DFT results

* isolated neutral Hf–W atom pair, lowest electronic state found, head-on collision, by centre-of-mass energy: scalar-relativistic r2SCAN (remark: not checked against measurements; lacks spin-orbit coupling, which matters here) classical turning point at 1 eV 1.797 Å, classical turning point at 3 eV 1.728 Å, classical turning point at 10 eV 1.588 Å, classical turning point at 30 eV 1.409 Å, classical turning point at 100 eV 1.182 Å
* pseudomorphic Mg on bare TaC(100), 2 monolayers: r2SCAN+rVV10 Φ 3.62 eV, closest film–substrate contact to C, first film layer 2.22 Å, magnitude of the topmost atomic layer's Hirshfeld magnetic moment per atom (spin only) 0.00 μB
* a-HfO2, initial OH density 6.7 nm⁻², OH → Br exchange 3.3 nm⁻², reaction OH(surface) + 1/2 Br2(g) → Br(surface) + 1/2 O2(g) + 1/2 H2(g), 1.20 nm² cell: RPBE//r2SCAN+rVV10 (remark: not checked against measurements; a rebuilt layer, which a real surface needn't reach; one patch of a glass that a learned potential made) mean reaction energy between zero coverage and this coverage 1.53 eV
* TiN (titanium(III) nitride) (Fm-3m), Ni at the Ti position, rich limits set by the pure elements or spontaneous vacancies, ignoring other compounds: RPBE on r2SCAN geometries (remark: not checked against measurements; may not be converged with the cell's size) E_sol(Ni), Ti-rich, μ_Ni = E_bulk(Ni) 3.42 eV, E_sol(Ni), N-rich, μ_Ni = E_bulk(Ni) 1.66 eV
* (2×1)-reconstructed Si(100) surface with each dimer atom capped by a single H, band of the antisymmetric C-H stretch of CH3 bonded to O (the lower in wavenumber of 2 such; 2 modes per cell) at the reacting site after the step Si-H* + Si(nPr)(OMe)3 → Si-Si(nPr)(OMe)2* + MeOH, 1.2 nm² cell: DFT-PBEsol (remark: the product may have lower forms) intensity-weighted average harmonic wavenumber 2963 cm-1
* amorphous SiO2 slab bearing 4.1 OH per square nanometer of surface, band of the umbrella of CH3 bonded to N (mixed with the antisymmetric deformation of CH3 bonded to N; 4 modes per cell) at the reacting site before the step O-H* + O-Hf(C5H5)(NMe2)2* → (O)2Hf(C5H5)(NMe2)* + HNMe2 (earlier: HfCp(NMe2)3 binds at O-H and loses NMe2 as HNMe2), 1.5 nm² cell: DFT-PBEsol (remark: such values missed their lab check in r2SCAN+rVV10; one small patch, and a learned potential made the glass) intensity-weighted average harmonic wavenumber 1381 cm-1
* ligand-exchange reaction Si(CH3)3(N(CH3)2) + Si2H6 → SiH(CH3)2(N(CH3)2) + CH3SiH2SiH3 in the gas phase: r2SCAN-D4//ωB97X-D3(BJ) (remark: not checked against measurements) ΔH‡ (298 K, singlet path, vs. separated reactants) 262.2 kJ mol⁻¹
* low-density a-InGaZnO4 (ρ = 4.75 g/cm³), Zn atom (bonded to 4 O; 3.88 Å from the defect) at interstitial H (charge +1; as a hydroxyl; nearest metals In at 2.6 Å, In at 2.6 Å, In at 3.0 Å, Ga at 3.0 Å and Zn at 3.3 Å): LAK on r2SCAN geometries (remark: such values missed their lab check; a learned potential made the glass) zinc-67 quadrupolar coupling C_Q -27.1 MHz
* gas-phase CH2NH2 fragmenting into NH2CH and atomic hydrogen, parent molecule: aminomethyl radical: B2GP-PLYP-D3(BJ)//ωB97X-D3(BJ) (remark: not checked against measurements) BDE(0 K) 3.14 eV
* C11b MoSi2 (112)[1-10] symmetric tilt GB with Mg on Mo sites, 4.89 solute atoms per nm²: r2SCAN + Landauer transport (remark: this method missed its lab check on pure metals' clean boundaries; may not be converged; sensitive to the cell, as the crystal has few channels) excess specific resistance relative to the clean boundary -6.1 fΩ m², RA product 8.73 fΩ m², electron reflection coefficient R (mean) 53.2 %, Landauer conductance divided by cross-sectional area 0.06094 ×10¹⁵ S/m²
* chlorine substituting for oxygen in amorphous indium gallium zinc oxide (In:Ga:Zn = 2:1:1), at an O site originally bonded to Zn at 1.94 Å, In at 2.12 Å, In at 2.14 Å, In at 2.19 Å, Fermi level at the conduction band minimum, against ½Cl2 and ½O2: DD-PBE0 (remark: a learned potential made the glass; not checked against measurements; one site in one model; includes a lasting rearrangement of the glass) defect formation energy, q = +1 2.37 eV, defect formation energy, q = -1 2.69 eV
* amorphous InGaZnO_x (In/Ga/Zn molar ratio 2/1/2), O atom (bonded to 4 In; 3.41 Å from the defect) at an O vacancy holding two H (charge +2; as one H on metal and a hydroxyl; the missing O was bonded to 2 In, 1 Ga and 1 Zn; nearest metals Zn at 1.9 Å, In at 2.2 Å, Ga at 2.4 Å, In at 2.6 Å and Zn at 3.2 Å): HSE06 on r2SCAN geometries (remark: such values missed their lab check; a learned potential made the glass) ¹⁷O quadrupolar coupling constant C_Q -0.79 MHz
* bare Ir(111) surface, Cl atom (bonded to 3 Ir of the surface; one of 2 alike) of reacted SOCl2 (split into OS (on Ir) and 2 × Cl (on Ir)), coverage 0.98 per nm²: r2SCAN ΔSCF on r2SCAN+rVV10 geometries (remark: not checked against measurements; other products may be lower) Cl 2p3/2 CLS vs. S-bonded Cl in gas-phase SOCl2 (WF of the adsorbate-free surface added) -2.18 eV, initial-state component of the Cl 2p3/2 binding energy shift with respect to Cl bound to S in gaseous SOCl2, vacuum-referenced by adding the adsorbate-free surface's work function 1.06 eV, Cl 2p3/2 BE shift due to final-state effects, referenced to Cl bound to S in SOCl2 vapor (WF of the adsorbate-free surface added to the BE) -3.24 eV
* CH2C(CH2)NCCH2 adspecies on the Al termination of CuAl2(001) (theta phase): rev-vdW-DF2 (remark: the surface itself rearranges) Bader net charge Q_ads -2.32 e, adsorption-induced work function change at a coverage of one adsorbate per 1.46 nm² -0.16 eV, top harmonic vibrational frequency of the adsorbed species 3097 cm-1
* amorphous Ga2O3 (a-Ga2O3), Ga atom (bonded to 5 O; 2.44 Å from the defect) at interstitial H (charge -1; as H on metal; nearest metals Ga at 1.6 Å, Ga at 2.4 Å, Ga at 2.6 Å, Ga at 2.9 Å and Ga at 2.9 Å): HSE06 on r2SCAN geometries (remark: such values missed their lab check; a learned potential made the glass; the structure isn't a minimum in HSE06; usually not the lowest form at this charge) C_Q (e²qQ/h) of ⁷¹Ga 19.6 MHz
* beta-trisilicon tetranitride, Ge at the N position, on the N site with 3 Si neighbours at a mean 1.73 Å, net spin 1 μB at charge +2 and 0 μB at charge +1: HSE06 + one-dimensional multiphonon theory (remark: one charge is never the lowest (negative U); such values missed their lab check badly, and real capture can be far faster) hole capture cross section by direct multiphonon emission at 300 K for the defect in charge state +1 8.3e-23 cm², hole capture cross section by direct multiphonon emission at 150 K for the defect in charge state +1 5e-24 cm², hole capture cross section by direct multiphonon emission at 450 K for the defect in charge state +1 3.5e-22 cm², hole capture coefficient C_p at 300 K by direct multiphonon capture, initial charge state +1 9.7e-16 cm³/s, E_a of the hole-capture cross-section σ_p(T) around 300 K (initial charge state q = +1) 0.10 eV
* second intermediate in the aqueous cleavage of the Ge-Si bond of Ge(OSiH3)(SiH3)2-SiH3 (a cluster model of SiGe under its native oxide) by OH⁻, 3 further explicit waters, etchant at 1 mol/L, associative path; at this point: with the bond broken and a new group on the center: B3LYP-D4/C-PCM Ge-Si bond distance (bond to the leaving group) 4.032 Å
* a-InZnO (In:Zn = 5:1), In atom (neighbours O at 2.12, 2.17, 2.20, 2.24, 2.26 and 2.34 Å; nearest metal Zn at 3.09 Å; 5.13 Å from the defect) at an O vacancy (charge +1; the missing O was bonded to 3 In; nearest metals In at 2.1 Å, In at 2.5 Å, In at 2.6 Å, In at 3.1 Å and In at 3.3 Å): LAK on r2SCAN geometries (remark: not checked against measurements; a learned potential made the glass; it may ionize in a larger cell; the isotropic part lacks core polarization; this form is never the stable one in HSE06) A_iso(¹¹⁵In) 228 MHz, ¹¹⁵In HFCC (smallest-magnitude principal component) 225 MHz, ¹¹⁵In hyperfine interaction along the principal axis of second-strongest coupling 225 MHz, strongest principal hyperfine coupling to the indium-115 nucleus 234 MHz
* crystalline silicon (Fd-3m) with 7.7×10²⁰ cm⁻³ of antimony impurities occupying 1.56% of the lattice sites, periodic array of neutral dopants, at the undoped r2SCAN lattice, no spin-orbit coupling: LAK on r2SCAN geometries (remark: not checked against measurements) impurity potential seen by electrons 0.04 eV from E_C at a crystal momentum transfer of 0.58 Å⁻¹ (rms matrix element × V_cell) 8 eV Å³
* gas-phase reaction CH2C(NH2)NH2 → CH2C(NH)NH2 + H: RPBE//PBE0-D3(BJ) reaction enthalpy at 298 K 328.9 kJ mol⁻¹
* Ru(0001) with subsurface interstitial B, 1.7 B atoms/nm², most stable site up to 2.15 Å deep: rev-vdW-DF2 max. host atom displacement 1.03 Å, host-lattice distortion energy E_dist 2.25 eV
* CH3CC adsorbed on the Cu(111) surface: r2SCAN+rVV10//rev-vdW-DF2 (remark: the same calculation in rev-vdW-DF2 missed its lab check) ΔE_form (ref. CH4(g) and H2(g)) 4.34 eV
* HF* ⟶ F* + H* dissociation on the Si-terminated (111) facet of TiSi2 (C54 phase): harmonic transition-state theory on optB88-vdW//rev-vdW-DF2 (remark: the same calculation in rev-vdW-DF2 missed its lab check on barriers) log10(k_f/s⁻¹) at 200 °C 9.6, log10(k_f/s⁻¹) at 300 °C 9.9, log10(k_f/s⁻¹) at 400 °C 10.0, base-10 logarithm of the per-site reverse rate constant in s⁻¹ at 300 °C and unit coverages 0.1, log10 of the reactive sticking coefficient at 300 °C -2.1
* gaseous SiF2(CH3)2: PBE0-D3(BJ) magnitude of the electric dipole moment, μ 2.39 D, E(HOMO) -8.99 eV, theoretical energy gap between the HOMO and LUMO 8.68 eV, zero-point vibration energy 209.3 kJ mol⁻¹, standard molar entropy at 298 K 337 J/(mol K)